Mo single atom + V_Se(top) in free-standing 1H-MoSe2 monolayer | RPBE on r²SCAN+rVV10 geometries (remark: the same calculation in r2SCAN+rVV10 missed its lab check) | maximum binding energy over all sites, relative to the free atom (positive = bound) 3.22 eV | ΔE_min (ref. adatom on pristine sheet) -2.75 eV